DFT results

## LaYBi2 (R-3m), neutral Li interstitial, 28-atom cell
r2SCAN meta-GGA results
largest atomic shift in the host crystal: 0.175 angstrom

## Hf2Sn2S7Se (Pm), neutral S vacancy (site 6 of 7), 24-atom cell, from the pure elements
MACE-MPA-0 (machine-learned potential) results
remark: doubtful: it includes the strain energy of another functional's geometry
E_form: 1.89 eV

## cubic Y₂CoZn (Fm-3m, cubic), neutral Zn-on-Y antisite, periodic cell with 32 atoms
DFT (PBEsol) results
DOS within ~0.4 eV of EF: 0.757 states/eV per atom
electron spin polarization in an energy window around EF: -4.03 %
total magnetization of the cell: 1.356 μB
maximum spin magnetic moment on a single atom: 0.472 μB

## La2YSn (P4/mmm)
PET-OMat-S (machine-learned potential) results
GH: 23.24 GPa
aggregate Young's modulus Y (VRH): 59.10 GPa
C11: 65.50 GPa
C12: 23.21 GPa
C13: 35.91 GPa
C33: 69.99 GPa

## orthorhombic Y₂ScInN₄ (Pmm2, orthorhombic), N-site C (next to 3 In, 2 Sc and 1 Y), on 1 of 16 sublattice sites
HSE06 hybrid DFT results
calculated widest band gap in the vicinity of the Fermi level: 0.991 eV
calculated energy separation between the highest filled and lowest empty states: 0.000 eV

## monoclinic Cd₂Si₂As₃P (C2, monoclinic)
r2SCAN meta-GGA results
effective mass of electrons: 0.12 m_0

## cubic Lu₄PtCd (F-43m, cubic), neutral Cd-site vacancy, 24-site supercell, all Δμ = 0 relative to the elemental phases
r2SCAN meta-GGA results
E_form: 2.11 eV

## rhombohedral Sc₂BiSe (R-3m, rhombohedral)
r2SCAN meta-GGA results
cell parameter a: 4.025 angstrom
c-axis lattice parameter: 20.14 angstrom

## monoclinic MgPb₄S₄Se(110) (C2/m, monoclinic), film 11.6 angstroms in thickness
r2SCAN meta-GGA results
E_surf: 0.41 J/m²

## TiMoC2 (R-3m), V substituting for Mo, 1 in 7
r2SCAN meta-GGA results
cell parameter a: 3.047 angstrom
c-axis lattice parameter: 15.10 angstrom
average distance from the dopant site to its 6 nearest neighbors: 2.128 angstrom
volume change per atom: -0.929 %

## NbVCrCo (I4/mmm)
r2SCAN+rVV10 results
remark: doubtful
DOS within ~0.4 eV of EF: 0.679 states/eV per atom
electron spin polarization in an energy window around EF: 63.45 %
maximum spin magnetic moment on a single atom: 1.381 μB

## PdGeSe₄, neutral Ge-site vacancy in a sheet, 36-site supercell, all Δμ = 0 relative to the elemental phases
r2SCAN meta-GGA results
E_form: 3.50 eV

## KCl3 (P-1), (001) surface, 7.6 Å film
HSE06 hybrid DFT results
E_surf: 0.02 J/m²

## tetragonal Co₂AgAl₃(110) (P4/mmm, tetragonal), film 6.0 angstroms in thickness
DFT (PBEsol) results
average nearest-neighbor distance: 2.477 angstrom
extent of the slab's atomic coordinates along the surface normal: 4.209 angstrom
shortest interatomic distance: 2.368 angstrom

## hexagonal Fe₃Ge, Fe-site Co, on 1 of 18 sublattice sites
DFT (PBEsol) results
DOS within ~0.4 eV of EF: 0.891 states/eV per atom
electron spin polarization in an energy window around EF: -26.18 %
total magnetization of the cell: 36.06 μB
maximum spin magnetic moment on a single atom: 2.151 μB

## orthorhombic IrNiGe₂ (Pmc2₁, orthorhombic), neutral Ge-site vacancy (next to 2 Ge, 4 Ir and 2 Ni), periodic cell with 32 atoms
r2SCAN meta-GGA results
DOS within ~0.4 eV of EF: 0.365 states/eV per atom

## A15 V3Pd (Pm-3n), As substituting for Pd, 12.5% As
HSE06 hybrid DFT results
DOS within ~0.4 eV of EF: 0.681 states/eV per atom

## tetragonal Fe₄Pd₄Ni (I4/mmm, tetragonal)
PET-OMat-S (machine-learned potential) results
volume per atom: 13.5 Å³ per atom

## orthorhombic CsNaPtAs₂(100) (Cmcm, orthorhombic), film 10.2 angstroms in thickness
AM05 results
remark: doubtful: it includes the strain energy of another functional's geometry
E_surf: 0.35 J/m²

## hexagonal ScPtSn(11-20) (P6₃mc, hexagonal), film 9.0 angstroms in thickness
HSE12 results
remark: doubtful: it includes the strain energy of another functional's geometry
E_surf: 1.47 J/m²

## Gd2AgZn (P4/mmm), (110) surface, 10.1 Å film
SOGGA results
net magnetic moment μ: 3.67 μB per atom

## La3Al2 (P4/mbm)
HSE06 hybrid DFT results
DOS within ~0.4 eV of EF: 0.910 states/eV per atom

## trigonal Hf₂TiSiC₄ (P3m1, trigonal), Ti-site Sc, on 1 of 4 sublattice sites
DFT (PBEsol) results
remark: doubtful
energy of substitution: 1.20 eV

## tetragonal Ti₃Mo₂Pt(110) (P4/mmm, tetragonal), film 8.9 angstroms in thickness
HSE06 hybrid DFT results
workfunction: 4.36 eV

## tetragonal Ni₂PdAu₃Zn₆ (I4mm, tetragonal)
r2SCAN meta-GGA results
DOS within ~0.4 eV of EF: 0.351 states/eV per atom
formation energy referenced to the P4/mmm phases of NiAu₂Zn₃ and NiPd₂Zn₃: -0.113 meV per atom

## tetragonal MgSc₂Ir(110) (P4/mmm, tetragonal), film 17.6 angstroms in thickness
HSE06 hybrid DFT results
calculated VBM–CBM gap: 0.00 eV

## trigonal HfPt₂S₃Se₃ (P3m1, trigonal), Se-site Bi (site 2 of 3), on 1 of 12 sublattice sites
r2SCAN+D3(BJ) results
remark: doubtful: the moment doesn't fit the electron count, so bands are partly filled on this k-mesh
calculated energy separation between the highest filled and lowest empty states: 0.000 eV

## tetragonal Sc₂Ti₂Ge₂N (I4/mmm, tetragonal)
PET-MAD-S 1.6 (machine-learned potential) results
remark: without LO-TO splitting
top zone-centre optical mode: 677 cm-1

## orthorhombic InSe (Pmmn, orthorhombic), In-site Cd (6-fold site), on 1 of 12 sublattice sites
DFT (PBEsol) results
energy of substitution: 0.15 eV

## orthorhombic Ca₂PtAu (Amm2, orthorhombic)
r2SCAN-L results
DOS within ~0.4 eV of EF: 0.379 states/eV per atom

## YMnAu₄, (110) slab, ≈8-Å-thick layer
DFT (PBEsol) results
cell parameter a: 4.983 angstrom
unit cell dimension b: 8.790 angstrom
average nearest-neighbor distance: 2.796 angstrom
vertical height h between the lowest and highest atoms: 5.381 angstrom

## ZrTiSi (I4/mmm), (001) surface, 22.0 Å film
HSE12s results
calculated VBM–CBM gap: 0.00 eV